bare TiN(100) versus amorphous Al2O3 with 7.2 OH per nm², initial uptake of bis(cyclopentadienyl)dihydridomolybdenum after the inhibitor aniline (100 Pa; a layer with a one-molecule gap in each cell wherever it stays), precursor at 10 Pa by transition-state theory on rev-vdW-DF2//r2SCAN+rVV10 (no better than guessing on published processes) (remark: this method missed its lab check on sticking probabilities; first steps on ideal surfaces, not a film's selectivity; one patch of a glass that a learned potential made; the slab has a lower form; this approach missed its lab check on selectivity; uptake on TiN(100) is rough) => log₁₀(r(TiN(100))/r(Al2O3)), T = 150 °C -31.2, log₁₀(r(TiN(100))/r(Al2O3)), T = 250 °C -25.2, log₁₀(r(TiN(100))/r(Al2O3)), T = 350 °C -21.2